First-principles data

* amorphous SiO2 with 4.1 OH per 100 Å² of surface, reaction O-[C3H9Si]* + Hf(OiPr)4 → O-Hf(OiPr)3* + [C3H9Si]OiPr (Hf(OiPr)4 = tetraisopropoxohafnium) at a full inhibitor layer of (dimethylamino)trimethylsilane (bound by SiMe3(NMe2) + H* → SiC3H9* + C2H7N; 2.8 per nm²), 1.45 nm² cell: HSE06-D3(BJ)//r2SCAN+rVV10 (remark: not checked against measurements; an unconfirmed saddle; one patch of a glass that a learned potential made; the slab has a lower form) saddle-point energy relative to the isolated reactants 1.48 eV, activation energy E_a referenced to the adsorbed state 2.39 eV